With r2SCAN+rVV10, we obtain for K3Cu3Ta2Se8 (C2/c) an average Bader volume of K of 22.4 Å^3, an average Bader volume of Cu of 14.8 Å^3, an average Bader volume of Ta of 15.3 Å^3 and an average Bader volume of Se of 35.9 Å^3.
Calculations on EuInF6 (Fm-3m) with r²SCAN yield an average Bader volume of Eu of 15.6 Å^3, an average Bader volume of In of 11.1 Å^3 and an average Bader volume of F of 17.7 Å^3.
With r²SCAN, we obtain for YbZrAs2 (R-3m) an average Bader volume of Yb of 15.6 Å^3, an average Bader volume of Zr of 14.5 Å^3 and an average Bader volume of As of 29.1 Å^3.
With r²SCAN, we obtain for BaMo2H8 (Cm) an average Bader volume of Ba of 25.5 Å^3, an average Bader volume of Mo of 14.6 Å^3 and an average Bader volume of H of 7.1 Å^3.
Calculations on Pt2RhTe6 (C2/m) with r2SCAN+rVV10 yield an average Bader volume of Pt of 20.5 Å^3, an average Bader volume of Rh of 17.6 Å^3 and an average Bader volume of Te of 30.4 Å^3.
Calculations on CaPt2GaAl (I-4m2) with r²SCAN yield an average Bader volume of Ca of 13.5 Å^3, an average Bader volume of Pt of 29.8 Å^3, an average Bader volume of Ga of 14.2 Å^3 and an average Bader volume of Al of 6.9 Å^3.
With r2SCAN+U, we obtain for SrCa7Co6Fe2O24 (Amm2) an average Bader volume of Sr of 14.5 Å^3, an average Bader volume of Ca of 11.3 Å^3, an average Bader volume of Co of 6.9 Å^3, an average Bader volume of Fe of 6.4 Å^3 and an average Bader volume of O of 11.7 Å^3.
Calculations on MgCrRu2 (P4/mmm) with r²SCAN yield an average Bader volume of Mg of 5.0 Å^3, an average Bader volume of Cr of 9.5 Å^3 and an average Bader volume of Ru of 20.3 Å^3.